First-principles data

Sb3 Se2 Te1 (P-3m1); r2SCAN+D4; calculated density: 6.06 g/cm^3; energy above the lowest-energy combination of other phases: 13 meV per atom; electronic DOS g(EF): 0.02 per eV per atom
C2 In1 Nb4 (Cmcm); anisotropic Eliashberg theory in r2SCAN; anisotropic Migdal–Eliashberg critical temperature Tc (r²SCAN, SOC-corrected where applicable): 2.6 K
Cu2 Ge1 S1 Te2 (Cmc21); DFT-HSE06; calculated E_gap: 0.5 eV
cubic lutetium digermanate; DFT-r2SCAN; calculated E_gap: 4.1 eV
D022 niobium trialuminide; DFT-r2SCAN; elastic shear modulus: 115 GPa; E-modulus: 269 GPa
BiTaO4 (Pnna); strained cells' levels (r2SCAN, without spin-orbit coupling); hole deformation potential: 2.5 eV
Ga1 Na1 O8 W2 (C2/c), temperature: 300; r2SCAN+U; phonon thermal conductivity in the c direction at 300 K from the BTE with r2SCAN+U force constants: 7.37 W/(m K)
Dy2 S5 Zr1 (011) surface (Pnma); DFT-r2SCAN; surface energy per unit area: 0.7 J m⁻²